Simulation summary

Compound	Space group	System	Theory	Remark	Conduction band minimum below the vacuum level [eV]
Na5InO4 (sodium indium oxide)	Pmmn, no. 59	(001) face, 10.9 Å thick	r2SCAN+rVV10	-	3.00
KSnF3 (potassium trifluorostannate(II))	R-3, no. 148	(10-11) face, 16.0 Å thick	LDA	-	1.53
Hf3PtS8 (hafnium platinum sulfide)	-	two-dimensional structure	HISS	-	4.87
RbLiCl2 (rubidium lithium chloride)	Cmcm, no. 63	(100) face, 10.2 Å thick	HSE06	-	1.33
KLiO (potassium lithium oxide)	Cmce, no. 64	(001) face, 12.8 Å thick	HSE06	-	1.70
CuSO4 (copper sulfate)	P21/m, no. 11	two-dimensional structure, 2-layer slab	HISS	not the ground state	5.36
rhombohedral tungsten disulfide	-	two-dimensional structure, 3-layer slab	HSEsol	doubtful	3.94
CaBi2O4	C2/m	(001) surface, 6.1 Å film	HSE06	-	2.79
ZnTiO3 (zinc metatitanate)	Cmc21, no. 36	(010) face, 6.8 Å thick	r2SCAN+rVV10	-	4.04
(11-20)-oriented SrBeAsH surface	P3m1, no. 156	9.9 Å thick	MS-B86bl	-	2.43
Hg3ZnSe4 (mercury zinc selenide)	I-42m, no. 121	(100) face, 15.0 Å thick	PBEsol	-	5.54
KBiS2 (potassium bismuth sulfide)	P-3m1, no. 164	(10-10) face, 7.0 Å thick	HSE06	-	3.26
AgInSe2 (silver indium selenide)	R3m, no. 160	(11-20) face, 6.5 Å thick	r2SCAN+D3(BJ)	-	4.56
Sr2ZnO2I2	I4/mmm	sheet, 2 layers	HSE06+D3	-	3.09
(110)-oriented Sr2OTe surface	Cmcm, no. 63	16.2 Å thick	r²SCAN	-	2.31
CsAlH2 (cesium aluminum hydride)	Cmcm, no. 63	(100) face, 11.9 Å thick	PBEsol	-	1.79
SiC (silicon carbide)	-	P-on-Si substitution (P(Si)) in a sheet, with 6.25% phosphorus	PBEsol	-	2.99
Ga3Al2P3Sb2	R3m	(11-20) surface, 4.0 Å film	HISS+SOC	doubtful: this k-mesh is coarse for a metal	3.46
TeSe2	-	Bi-on-Te substitution (Bi(Te)) in a sheet, substitution level 1/12	r²SCAN	doubtful: the cells may differ in a second way, such as a distortion that only some of them made, so their differences needn't come from the stated change	4.39
CsZnAs (cesium zinc arsenide)	P-6m2, no. 187	(11-20) face, 8.4 Å thick	HSE06	-	1.81
AsP5	-	neutral P-on-As antisite in a sheet, 30-atom cell	sX-LDA	doubtful	4.18
LuTaO4	C2/m	(110) surface, 11.3 Å film	MS1	-	2.20
(010)-oriented SnSi6C surface	Cm, no. 8	3.6 Å thick	LDA	-	4.41
In2Ga2AlN5 (indium gallium aluminum nitride)	C2, no. 5	(100) face, 7.4 Å thick	MS1	-	3.65
Rb2LiCoCl6 (rubidium lithium cobalt chloride)	P-3m1, no. 164	(11-20) face, 13.7 Å thick	r2SCAN+rVV10	-	5.02
(100)-oriented RbKSb2S4 surface	C2, no. 5	15.2 Å thick	HISS	-	2.51
LuNbO4 (lutetium niobate)	C2/m, no. 12	(001) face, 20.2 Å thick	HISS+SOC	-	3.79
MgCd4Se5 (magnesium cadmium selenide)	-	(010) thin film, thickness ≈ 9 Å, indexed as {110} in the underlying cubic cell	PBEsol+D3	-	4.25
(100)-oriented BaLaNO surface	Pca21, no. 29	3.7 Å thick	PBEsol	-	1.27
MgCdZnTe3 (magnesium cadmium zinc telluride)	Imm2, no. 44	(100) face, 8.9 Å thick	LDA	-	3.99
Ba2Si (dibarium silicide)	Pnma, no. 62	(001) face, 5.0 Å thick	HSE06	-	1.68
LaPtAs	I41md	(110) surface, 7.4 Å film	r²SCAN	-	3.46